Computed values

When NbO8TaY2 (I-4, no. 82) (superlattice with 1/1 periodicity) is calculated with PBEsol, the CBM effective mass is 2.95 mₑ.